First-principles data

v2-sregTM gives AgBaBiPdSb (space group P4/nmm) ((1,1) superlattice) a near-Fermi-level density of states (DOS, window half-width ≈ 0.4 eV) of 0.390 states/eV per atom.
HSE06 gives A15 Mo3Al (space group Pm-3n) a near-Fermi-level density of states (DOS, window half-width ≈ 0.4 eV) of 0.367 states/eV per atom.
r²SCAN gives AuBiCa (space group P6<sub>3</sub>mc) a near-Fermi-level density of states (DOS, window half-width ≈ 0.4 eV) of 0.189 states/eV per atom.
rev-vdW-DF2 gives CHf<sub>2</sub>N<sub>2</sub>Zr<sub>2</sub> (space group P2) ((2,2) superlattice) a near-Fermi-level density of states (DOS, window half-width ≈ 0.4 eV) of 0.494 states/eV per atom.